compound & symmetry & system & theory & remark & result \\
\hline
diffusion of the O interstitial or interstitialcy along the (11-21) twin boundary in WC-type TaN & - & - & DFT-PBEsol & not checked against measurements & migration barrier (along [1-100]) 2.96 eV; migration barrier (along [11-2-6]) 2.96 eV; migration barrier in the easiest direction minus the bulk's -0.64 eV; migration barrier in the easiest direction minus the bulk's, plus the segregation energy -2.00 eV \\
RhSi & #62 & K diffusion by exchange with a vacancy, replacing silicon, paired with a silicon vacancy, b the shortest and c the longest axis & RPBE on r²SCAN geometries & not checked against measurements; activation energies built on it missed their lab check & migration barrier (along [010]) 2.00 eV; upper bound on the migration barrier (in all three dimensions) 2.68 eV; top of the highest hop in which the guest moves (above the lowest guest-vacancy pair) 2.00 eV \\
diffusion of the interstitial O in bulk C11b MoSi2 & - & - & RPBE & not checked against measurements & migration barrier 0.82 eV \\
diffusion of the interstitial N in bulk θ-CuAl2 & - & - & rev-vdW-DF2 & the same calculation in r2SCAN missed its lab check & migration barrier 1.53 eV \\